vdW-DF run on Mn3IrRhSe8 [Cm], at 2 GPa (remark: not the ground state) finished: density of states within about 0.4 eV of the Fermi level = 0.539 states/eV per atom, spin polarisation near the Fermi level = 10.67 %, largest spin moment on one atom = 3.731 μB
SG4 run on cubic MoMnAs [P4̄3m, No. 215], under uniaxial strain of +1.5% in the [110] direction finished: density of states within about 0.4 eV of the Fermi level = 0.476 states/eV per atom, energy relative to the unstrained cell = 2.009 meV/atom, uniaxial stress, positive in tension = 2.910 GPa
r2SCAN meta-GGA run on SnSe2 [Pbca] (remark: doubtful) finished: density of states within about 0.4 eV of the Fermi level = 0.401 states/eV per atom, shear modulus (Hill average) = 5.00 GPa, Young's modulus (Hill average) = 14.40 GPa, Poisson's ratio (Hill average) = 0.441, longitudinal speed of sound in a polycrystal = 3.018 km/s, transverse speed of sound in a polycrystal = 0.984 km/s
WC run on orthorhombic Zn₂Ge₂PAs₃ [Amm2, No. 38] finished: density of states within about 0.4 eV of the Fermi level = 0.178 states/eV per atom
MVS run on orthorhombic Cr₃Ir₁₃ [Amm2, No. 38] finished: density of states within about 0.4 eV of the Fermi level = 0.820 states/eV per atom, spin polarisation near the Fermi level = 15.21 %, largest spin moment on one atom = 2.679 μB
SG4 run on rhombohedral V₃Cr₄ [R3̄, No. 148], under uniaxial strain of +0.5% in the [0001] direction finished: density of states within about 0.4 eV of the Fermi level = 0.896 states/eV per atom
OFR2 run on monoclinic Nb₄Pd₄Si₃Ge [Pm, No. 6] finished: density of states within about 0.4 eV of the Fermi level = 0.569 states/eV per atom
optPBE-vdW run on hexagonal KBaMo₆Se₆ [P6̄, No. 174] finished: density of states within about 0.4 eV of the Fermi level = 0.329 states/eV per atom